WVS4 in Pmma
functional: BEEF-vdW
density of states within about 0.4 eV of the Fermi energy: 0.511 states/eV per atom

Ag1 La1 Zn2 in Fm-3m, neutral V(Zn) center, 32-atom cell
functional: r2SCAN meta-GGA
density of states within about 0.4 eV of the Fermi energy: 0.509 states/eV per atom